Computed values

| crystal | space group | method | remark | mixing energy relative to RuIn₂ and RuPb₂ in the P4/mmm structure [meV per atom] |
|---|---|---|---|---|
| orthorhombic Ru₂InPb₃ | Fmmm, orthorhombic | r2SCAN | doubtful: the cell and its end members may not have kept one structure | 16.21 |